Calculated properties

N1 Ta1 (space group P6_3/mmc); DFT (PBEsol); bulk modulus B 357 GPa; vs experiment: N1 Ta1 (phase not stated): bulk modulus = 288 GPa